First-principles data

compound & space group & system & theory & density of states N(E) averaged over approximately EF ± 0.4 eV [states/eV per atom] \\
\hline
rock-salt InP & Fm-3m & Ag_In, 12.5% Ag-doped & HSE06 hybrid DFT & 0.371 \\